Ta7Ge in I4/mmm by PET-OMat-S (machine-learned potential) -> elastic stiffness c44 68.73 GPa, Poisson's ratio from the Hill-averaged bulk and shear moduli 0.376, polycrystalline longitudinal sound velocity 3.934 km/s, aggregate shear-wave velocity VS 1.752 km/s, Debye characteristic temperature from elastic data 224.8 K
In2Al2N3Sb in R3m by DFT (LDA) -> D(E) averaged from about 0.2 eV below to about 0.2 eV above EF 0.201 states/eV per atom
VO2 in Cmcm, biaxial ε∥ = +2.25%, (001) plane by DFT-r2SCAN -> longest V bond length in the first coordination shell 2.014 Å
In6N3PAs2 in P3m1, P3m1 ordering, 0% unlike pairs by DFT-r2SCAN -> lattice constant a 3.901 Å, unit-cell parameter c 19.16 Å, density 5.996 g/cc, mean distance to the closest neighbouring atom 2.323 Å